compound, symmetry, system, functional, remark, ΔE_sub [eV]
MoTi2CrN4, P3m1, "chromium-site iron, 1 out of 4", HSE06 hybrid DFT, doubtful: it includes the strain energy of another functional's geometry, -1.7
Pb3NiY5, P63/mcm, "nickel-site gold, 1 out of 4", HSE06 hybrid DFT, -, -0.7
Cu6Ba2P3, P-62m, "barium-site calcium, 1 out of 6", r2SCAN meta-GGA, -, 0.6
ZnZrSc4, P4/mmm, "zinc-site silver, 1 out of 4", r²SCAN+SOC, -, 0.5
RbI3, Pnma, "rubidium-site cesium, 1 out of 8", r2SCAN meta-GGA, -, -0.2
Cu2CaO3, Pmmn, "copper-site silver, 1 out of 16", r2SCAN meta-GGA, -, 1.0
In4ScY3N8, Cm, "indium-site titanium (site 3 of 4), 1 out of 8", r²SCAN+rVV10, -, -2.7
PbAt2, C2/m, "astatine-site iodine, 1 out of 24", rVV10, -, -0.4